formula; symmetry; system; method; remark; result
Nb2Sn; I4/mmm; neutral point defect V_{Sn}, Nb-rich case, periodic cell with 27 atoms; OFR2; doubtful: it includes the strain energy of another functional's geometry; formation energy E_f 3.0 eV
InBiTe2; R3m; point defect Hg_{In}, site fraction 1/7; revTPSS; doubtful: it includes the strain energy of another functional's geometry; energy of substitution 0.4 eV
KCO2H; Cmcm; -; WC; -; theoretical bandgap energy 4.4 eV
YbPt2; Fd-3m; neutral point defect V_{Pt}, supercell of 24 atoms; GGA-PBEsol; doubtful; average DOS within approximately ±0.4 eV of the Fermi level 0.581 states/eV per atom
KAlS2; C2/c; (0 0 1) slab, 7.6 Å thick film; HSE; -; γ_surf 0.5 J m-2
HfTa2C2; Immm; (0 1 0) slab, 6.5 Å thick film; HSE; -; theoretical bandgap energy 0.0 eV
Fe3Pt2Ni; P4/mmm; (101) surface, 10.3 Å film; HSE; -; magnetization M 1.9 μB/atom
NaF3; R-3m; -; SevenNet-l3i5 (machine-learned potential); -; enthalpy of formation -1.4 eV per atom
CaZn6Ge2; P4/mmm; -; r²SCAN; -; "unit-cell edge length a 4.041 angstrom; c-axis lattice parameter 9.330 angstrom; D_calc 6.297 g/cm³; mean NN distance 2.655 angstrom; average distance between Zn and its 6 nearest neighbours 2.673 angstrom"
Cs4NiAs2; R-3m; neutral Cs vacancy (4-fold site), 28-atom cell, from the pure elements; GGA-PBEsol; -; formation energy E_f 1.5 eV
Rh2ZnB; Cmcm; (1 1 0) slab, 13.9 Å thick film; HSE; -; average DOS within approximately ±0.2 eV of the Fermi level 0.255 states/eV per atom
B2 TiCo; Pm-3m; -; PBEsol+SOC; -; "average DOS within approximately ±0.4 eV of the Fermi level 1.157 states/eV per atom; max. atomic spin moment m_s 0.870 μB; maximum absolute local orbital moment 0.033 μB"
Sn5S8Se2; C2/m; sheet, 2 layers; DFT-LDA; -; valence band maximum below the vacuum level 6.4 eV
ZrTiZn4; F-43m; neutral point defect V_{Zn}, vs. pure elements, 24 atoms/cell; r²SCAN; -; formation energy E_f 1.8 eV
Rb3SbF6; R3; point defect Sn_{Sb}, site fraction 1/4; GGA-PBEsol; -; "total magnetic moment per cell 1 μB; max. atomic spin moment m_s 0.225 μB"
HgSnBi2; Fm-3m; (1 1 0) slab, 5.4 Å thick film; HSE; doubtful; average DOS within approximately ±0.2 eV of the Fermi level 0.275 states/eV per atom